Formula  Symmetry  Case  Theory  Work function Φ [eV]
Ti6In2N (titanium indium nitride)  I4/mmm, No. 139  (101) face, outermost layer Ti, subsurface Ti2In  r2SCAN meta-GGA  4.2